Simulation summary

| formula | system | theory | remark | core-level O 1s binding-energy shift (relative to O bonded to H and C in gaseous MeOH) [eV] | initial-state part of the O 1s shift (relative to O bonded to H and C in gaseous MeOH) [eV] | final-state (screening) part of the O 1s shift (relative to O bonded to H and C in gaseous MeOH) [eV] |
|---|---|---|---|---|---|---|
| bare a-InGaZnO₄ surface | O atom (bonded to H and C, and to Zn of the surface; donating an H bond to O) of intact adsorbed MeOH, at a coverage of 0.86/nm² | r2SCAN ΔSCF on r2SCAN+rVV10 geometries | not checked against measurements; one small patch, and a learned potential made the glass | -0.02 | 2.15 | -2.17 |